| Crystal | Symmetry | Case | Functional | Remark | Result |
|---|---|---|---|---|---|
| titanium zirconium tin selenide (TiZrSnSe₆) | - | two-dimensional crystal | DFT (LDA) | - | work function 5.78 eV |
| tantalum tungsten carbide (TaW₄C₅) | P-6m2, hexagonal | +4.5% equibiaxial strain in (0001) | DFT-PBEsol | - | lattice constant a 3.053 Å; lattice constant c 13.99 Å; density 14.36 g/cm³; mean distance to the nearest neighbour 2.237 Å; shortest distance from W to its first shell of neighbours 2.216 Å; longest distance from W to its first shell of neighbours 2.254 Å |
| strontium zirconium titanium oxide (Sr₂ZrTiO₆) | P4/mmm, tetragonal | external pressure of 10 GPa | PET-OMat-S (machine-learned potential) | without LO-TO splitting | highest zone-center phonon frequency 866 cm-1 |
| WMoO6 | Amm2 | +1.5% uniaxial strain along [010] | PBE0@PBE | - | calculated band gap 3.80 eV |
| Y₃ScIn₄Al₄N₁₂ | P3m1, trigonal | - | DFT-PBEsol | without LO-TO splitting | highest zone-center phonon frequency 644 cm-1 |
| CdMnSeTe | R3m, rhombohedral | AFM stacking of FM (10-11) layers | DFT-PBE | - | calculated band gap 1.19 eV |
| zirconium tin oxide (ZrSnO₄) | Cmmm, orthorhombic | -3% equibiaxial strain in (010) | r2SCAN+rVV10 | - | lowest optical phonon at the zone centre (negative if imaginary) 13.83 cm⁻¹ |
| platinum tin selenide (PtSnSe) | P2₁3, cubic | - | DFT-PBE | - | calculated smallest direct gap 0.699 eV |